1. SiTi<sub>2</sub> (P4/nmm): HSE compression modulus 143 GPa
2. CaSi<sub>4</sub>U (I-4m2), 1 + 1 superlattice: PET-OMat-S (machine-learned potential) compression modulus 85 GPa
3. CGa<sub>2</sub>NZr<sub>6</sub> (C2/m), 1 + 1 superlattice: SevenNet-0 (machine-learned potential) compression modulus 118 GPa
4. Cl<sub>2</sub>CrFIn (P4/mmm): CHGNet 0.3.0 (machine-learned potential) compression modulus 33 GPa